## α-elemental tin, substitutional arsenic, 1-in-32 replacement
DFT (PBE) results
remark: doubtful
ΔE_sub: 0.27 eV

## CdScInO4(11-20) surface (R3m), 8.7 Å thick film
DFT-LDA results
remark: doubtful: it includes the strain energy of another functional's geometry
surface energy σ: 1.21 J m⁻²